Simulation summary

Task: estimate the r2SCAN meta-GGA result for a (100)-oriented surface of ordered TaAs0.5P0.5 (Imm2, No. 44) (t_film = 5.0 Å) (remark: doubtful: it includes the strain energy of another functional's geometry).
Answer: surface formation energy 2.58 J/m^2

Q: What does WC give for NiCu (P4/nmm, No. 129)?
A: The magnetic moment is 0.18 μB per atom.

Task: estimate the GGA-PBEsol result for a (001) film of YN (about 15 Å thick, with Sc for the outermost Y) (remark: doubtful: the gap is so narrow that the bands may be crossed or inverted).
Answer: calculated Eg 0.03 eV

Task: estimate the GGA-PBEsol result for a 2D sheet of Al6Te3SeS2.
Answer: ΔHf -0.48 eV atom⁻¹